MnCr2O4 (F-43m), neutral Cr vacancy, 28-atom cell / GGA-PBEsol / mean radial shift ⟨Δr⟩ of the defect's first neighbours (negative if inward): 0.214 Å / maximum host-atom displacement Δr_max: 0.293 Å
HfSn2GeO8 (Immm), neutral O vacancy (next to 1 Hf and 2 Sn), 24-atom cell / GGA-PBEsol / mean radial shift ⟨Δr⟩ of the defect's first neighbours (negative if inward): -0.086 Å / maximum host-atom displacement Δr_max: 0.168 Å
kyanite (Al2SiO5) (P-1), neutral Al-on-Si antisite (site 1 of 2), 32-atom cell / r²SCAN / mean radial shift ⟨Δr⟩ of the defect's first neighbours (negative if inward): 0.107 Å / maximum host-atom displacement Δr_max: 0.132 Å
ordered Mg₀.₂₅Zn₀.₇₅O (P3m1), neutral vacancy on the Zn sublattice (VZn) (site 2 of 3), supercell of 32 atoms / GGA-PBE / mean radial shift ⟨Δr⟩ of the defect's first neighbours (negative if inward): 0.189 Å / maximum host-atom displacement Δr_max: 0.278 Å